Q: What does r²SCAN give for NbSn₃ (Imm2)?
A: The reflectivity at 450 nm is 60 %, the reflectivity at 550 nm is 54 %, the reflectivity at 633 nm is 55 % and the reflectivity at 650 nm is 54 %.

Q: What does r²SCAN give for LaNi₂Sb₂Sr (P3̄m1)?
A: The reflectivity at 450 nm is 31 %, the reflectivity at 550 nm is 31 %, the reflectivity at 633 nm is 48 % and the reflectivity at 650 nm is 48 %.

Task: estimate the r²SCAN result for HfIr₄Sn₆ (I4̄2m).
Answer: reflectivity at 450 nm 47 %, reflectivity at 550 nm 39 %, reflectivity at 633 nm 40 % and reflectivity at 650 nm 41 %

Task: estimate the r²SCAN result for Co₂Ir₂Ru (P3̄m1).
Answer: reflectivity at 450 nm 72 %, reflectivity at 550 nm 73 %, reflectivity at 633 nm 74 % and reflectivity at 650 nm 74 %

Task: estimate the r²SCAN result for RhSe₃Y₄ (Cmmm).
Answer: reflectivity at 450 nm 35 %, reflectivity at 550 nm 34 %, reflectivity at 633 nm 24 % and reflectivity at 650 nm 22 %

Task: estimate the r²SCAN result for BS₄Y₅ (I4/m).
Answer: reflectivity at 450 nm 22 %, reflectivity at 550 nm 25 %, reflectivity at 633 nm 39 % and reflectivity at 650 nm 39 %

Task: estimate the r²SCAN result for AlAsZr₂ (Amm2).
Answer: reflectivity at 450 nm 43 %, reflectivity at 550 nm 47 %, reflectivity at 633 nm 47 % and reflectivity at 650 nm 48 %

Task: estimate the r²SCAN result for MgSc₅Zn₃ (P6₃/mcm).
Answer: reflectivity at 450 nm 48 %, reflectivity at 550 nm 43 %, reflectivity at 633 nm 45 % and reflectivity at 650 nm 45 %